Computed values

O5 Si1 Y2 (Pnma) | DFT (r2SCAN) | heat capacity per unit mass at constant volume and 298 K: 0.506 J/g·K
zirconium molybdenum oxide (ZrMoO₄) (I4₁/amd) | hybrid DFT (HSE06) | ion-clamped dielectric constant: 5.80 | index of refraction: 2.41 | optical anisotropy Δn: 0.026 | optical reflectivity at photon energies below Eg: 0.171 | electronic dipole polarizability: 9.28 Å³ per formula unit